{"formula": "Ru5Rh2Al7", "sg": "P2/m", "case": "Ag_{Ru} center (site 2 of 3), 1 out of 10", "xc": "r²SCAN", "substitutional energy [eV]": 0.6}